DFT results

1. oxygen-vacancy–fluorine complex near the interface of an amorphous Al2O3 film on amorphous InGaZnO4, 1.4 angstroms inside the Al2O3 (amorphous) from interface 2: HISS (remark: one site in one model; shallow levels aren't counted) stable charge state q for any E_F in the a-InGaZnO4 gap 1 e
2. Sn on Ga's site near the interface of amorphous SiO2 on amorphous InGaZnO4, 6.3 Å into the amorphous InGaZnO4 from interface 1: TASK (remark: one site in one model; shallow levels aren't counted) stable charge state q for any E_F in the a-InGaZnO4 gap 1 e